DFT results

[GLLB-SC] barium titanium tin oxide Ba2TiSnO6 [No. 123], +5.4% shear strain between [001] and [110]: m_e* = 0.45 m₀
[HSE06] manganese technetium fluoride MnTcF6 [No. 225], spins ferromagnetic: maximum local spin moment = 4.634 μB